Calculated properties

At the r²SCAN level, BaMgSbF (space group P4/nmm) shows a magnetic moment of 0.00 μB/atom.
At the r²SCAN level, an ErRhP(110) slab (space group I4₁md, No. 109) shows a surface energy of 1.43 J/m2.